First-principles data

| crystal | system | method | remark | result |
|---|---|---|---|---|
| bare Si(111), with adatoms and rest atoms (2×2) | surface Si atom (bonded to 3 Si; 0.7 Å below the surface's top heavy atom; one of 3 alike) | r2SCAN+rVV10 | the real surface's full reconstruction is left out | internuclear distance of the silicon-silicon bond 2.35 Å |
| pristine C54 TiSi2(001) | surface Si atom (bonded to Si and 4 Ti, and to Hf of the adsorbate; 0.2 Å below the adsorbate-free surface's top heavy atom; one of 2 alike) beside intact adsorbed HfCl4, coverage 0.64 per nm² | r2SCAN+rVV10 | the thin slab distorts; the surface is metastable, as it has a lower form; partly dissociated, with a bond stretched by over 18% | internuclear distance of the silicon-silicon bond 2.40 Å; shortest Si–Ti bond length 2.49 Å; largest bond length d(Si–Ti) 2.81 Å; substrate–adsorbate bond distance d(Si–Hf) 2.61 Å |